Calculated properties

Task: estimate the DFT (PBE) result for monostrontium ruthenate [Pnma] (-2% uniaxial strain along [001]).
Answer: electronic density of states near the Fermi level (within about 0.4 eV) 0.831 states/eV per atom